Simulation summary

Within RPBE//rev-vdW-DF2, CCHC adsorbed on Si-terminated TiSi(210) (axes b < c < a) (remark: the same calculation in rev-vdW-DF2 missed its lab check) is found to have a ΔE_f [CH4(g)/H2(g) reference] of 5.11 eV.
CH3C(C)CH3* on W(110) was studied in rev-vdW-DF2 (remark: this method missed its lab check), where its ΔE_f [CH4(g)/H2(g) reference] equals 2.04 eV.